Zn2Pt2SnO8 (Pnnm) / HSE06 / calculated band gap E_g: 3.42 eV
InGa₂AlAs₄ (I4̄2m, no. 121) / HSE06 / calculated band gap E_g: 1.31 eV
La₂Ti₄O₁₁ (P6₃/m, no. 176) / r²SCAN / density ρ: 5.56 g/cc / energy relative to the most stable decomposition products: 79 meV atom⁻¹ / cohesion energy: 6.86 eV atom⁻¹
BaPt₃Zn₂ (213̄1) surface (P6/mmm, no. 191) / r²SCAN+rVV10 / work function φ: 3.68 eV